1. Au5Hf in #12: PBEsol (remark: without LO-TO splitting) ω_max(Γ) 147 cm⁻¹
2. Cu2Hf3Rh in #123: r2SCAN atomic volume 16.9 Å3/atom
3. PdPtGe in P31m, neutral Pt-on-Ge antisite (next to 3 Pd and 6 Pt), 27-atom cell: MS0 density of states N(E) averaged over approximately E_F ± 0.4 eV 0.484 states/eV per atom
4. BaO6Ta2 in #12: r²SCAN+D3(BJ)-ATM (remark: doubtful) harmonic average of the effective mass of holes over crystal directions 1.288 mₑ
5. F6MgMnRb2 in #123: RS-DDH (remark: not the ground state) calculated E_gap 7.65 eV
6. Mo8NbW2 (110) in #12, 8.3 Å film: r²SCAN+SOC E_vac − E_F 4.12 eV
7. SrLaCu2As2 in P-3m1, (11-20) surface, 6.2 Å film: r²SCAN+SOC density of states N(E) averaged over approximately E_F ± 0.2 eV 0.444 states/eV per atom
8. Al2NiW in #225: r2SCAN density of states N(E) averaged over approximately E_F ± 0.4 eV 0.754 states/eV per atom
9. Ba5Bi2O2 (010) in #12, 5.5 Å film: HISS (remark: doubtful: it includes the strain energy of another functional's geometry) γ_surf 0.39 J/m²
10. Ca3GeIn3Pd2 in #189: r2SCAN calculated E_gap 0.00 eV
11. AlGeTe3 in P-31m, sheet, 1 layer: HSE06+D3 E_vac − E_CBM 3.71 eV
12. IrSiSr in #129, neutral Sr vacancy, 24-atom cell: HSE06 density of states N(E) averaged over approximately E_F ± 0.4 eV 0.425 states/eV per atom